At the DFT (PBEsol) level, Mg_Zn (next to 12 Zn) in PdZn7 in Fm-3m, cubic (sublattice concentration 1/28) shows a DOS near E_F (about ±0.4 eV) of 0.259 states/eV per atom.
According to DFT (PBEsol), neutral C_i in Mg3Pt12Ge in P4/mmm, tetragonal (periodic cell with 32 atoms) has a maximum host-atom displacement Δr_max of 0.505 Å.
According to DFT-LDA, Ge_As in Ba2CdAsBi in Cmc2_1, orthorhombic (sublattice concentration 1/6) (remark: doubtful) has a net spin magnetic moment per cell of 0.282 Bohr magnetons and a maximum site-projected spin moment of 0.145 Bohr magnetons.
According to HSE06 hybrid DFT, YPdAs in P31m, trigonal has a theoretical ε(lowest unoccupied) − ε(highest occupied) of 0.059 eV.
According to PET-OMAD-S (machine-learned potential), Pd4Ag3AuZn2 in Amm2, orthorhombic has a speed of sound (shear waves, polycrystal) of 2.030 km/s and a Θ_D (elastic) of 275.3 K.
According to HSEsol, the MgAg2SiS4(100) surface in I-42m, tetragonal (t_film = 11.0 Å) has a theoretical smallest valence-to-conduction band gap at the same k-point of 2.713 eV.
According to HSE06 hybrid DFT, the HfFeGe(001) surface in P4/nmm, tetragonal (t_film = 18.7 Å) has a DOS near E_F (about ±0.2 eV) of 0.325 states/eV per atom.
According to DFT (PBEsol), the (100) surface of PdCo2Ge2 in P4/mbm (13.6 Å film) has a surface energy of 2.03 J/m^2.
According to PET-MAD-S 1.6 (machine-learned potential), Ti8C3N2 in C2/m, monoclinic has a minimum optical phonon frequency ω_min at the Γ point (imaginary modes negative) of 235.8 cm-1.
According to MACE-MPA-0 (machine-learned potential), cerium monoxide (CeO) in Fm-3m, cubic has a ΔE_f of -3.01 eV atom⁻¹.
According to rVV10, I_Cl (site 2 of 2) in InClBr2 in P1, triclinic (sublattice concentration 1/8) has a theoretical largest E_g near the Fermi energy of 1.884 eV and a theoretical ε(lowest unoccupied) − ε(highest occupied) of 1.884 eV.
According to rVV10, Ga substituting for Sn (site 1 of 2) in ZrSnS4 in P1 (1 in 4) has a DOS near E_F (about ±0.4 eV) of 0.390 states/eV per atom.